At the LDA+U level, SrCuCl4 (space group I4/mcm) (remark: not the ground state) shows a net magnetic moment μ of 0.17 μB/atom.